Calculated properties

InGaZnO4 in a low-density amorphous state at 4.75 g/cm³, O atom (neighbours Ga at 1.83 Å (which has 4 O), Zn at 1.86 Å (3 O), Ga at 1.92 Å (3 O); 2.27 Å from the defect) at an O vacancy (charge 0; the missing O was bonded to 1 In, 1 Ga and 1 Zn; nearest metals Ga at 1.5 Å, In at 1.9 Å, Zn at 2.2 Å, Ga at 3.3 Å and Ga at 3.4 Å) by HSE06 ΔSCF on r2SCAN geometries (remark: not checked against measurements; a learned potential made the glass) → O 1s binding energy relative to the average for oxygen in the defect-free film 0.17 eV